DFT results

- wurtzite CdTe: r2SCAN meta-GGA lowest Γ-point phonon frequency excluding acoustic modes (imaginary reported as negative) 28.34 cm⁻¹
- rhombohedral ScInBi2O6 [R3]: DFT (PBE) calculated density 7.686 g cm⁻³, mean nearest-neighbour distance 2.153 angstrom, lattice parameter along the a axis 5.841 angstrom, cell length c 14.78 angstrom, ⟨d_NN⟩ (Bi site, 6-fold coordination) 2.420 angstrom
- orthorhombic Au3Ag3Sn2 [Amm2]: DFT (PBE) (remark: doubtful) electronic density of states near the Fermi level (within about 0.2 eV) 0.307 states/eV per atom
- trigonal NbWS3Te [P3m1], +3% biaxial strain in (0001), no Poisson relaxation: PBE+D3(BJ) electronic density of states near the Fermi level (within about 0.2 eV) 0.763 states/eV per atom, strain energy E_s 7.116 meV/atom, average in-plane normal stress (+ tensile, − compressive) 2.559 GPa
- zincblende Si0.5Ge0.5: Tersoff (force field) G_Hill 56.96 GPa, VRH Young's modulus 140.1 GPa, energy relative to the P3m1 phase -0.56 meV/atom, isotropic Poisson ratio (VRH) 0.230, theoretical Vickers hardness (H_v, empirical model) 8.601 GPa, isotropic aggregate V_P 6.424 km/s
- RuSe2 [Pnnm], -1.6% uniaxial strain along [010]: DFT (PBEsol) lattice parameter along the a axis 4.865 angstrom, lattice parameter b 5.843 angstrom, cell length c 3.758 angstrom, calculated density 8.053 g cm⁻³, mean nearest-neighbour distance 2.419 angstrom, shortest bond length from Ru to its first coordination sphere 2.419 angstrom [expt.: unstrained RuSe2 (pyrite, Pa-3): density = 8.25 g/cm³]
- orthorhombic Re2AlB2 [Cmmm]: SevenNet-l3i5 (machine-learned potential) heat of formation -0.23 eV/atom
- Si5GeN8 [Cc], +4.5% shear strain between [001] and [010]: DFT (PBEsol) strain energy E_s 7.963 meV/atom, τ_shear 5.182 GPa